First-principles data

formula	theory	remark	net Bader charge of the adsorbate [e]	work function change upon adsorption at one adsorbate per 1.16 nm² [eV]	largest harmonic frequency of the adsorbed species [cm⁻¹]
Rh(C2H4)Cp adsorbed on Rh(100)	rev-vdW-DF2	a bond is so stretched that an adsorbate may be little more than its pieces; a pose with a barely broken bond is lower; some starts fell apart, so it may be short-lived	-0.37	-1.04	3103